Computed values

When HfWNb2N4 (No. 10) is calculated with r²SCAN (remark: doubtful: it includes the strain energy of another functional's geometry), the energy of formation is -1.02 eV/atom.